Computed values

rVV10 run on C6H4BrNO in P21, No. 4, at 2 GPa (remark: doubtful: it relaxed to a cell whose proportions differ from the given one's by over 8%) finished: harmonic mean of the directional hole effective masses = 3.357 m₀
GW (G₀W₀@r²SCAN) run on KInCl3 in R3, No. 146 finished: computed direct gap E_g,dir = 5.027 eV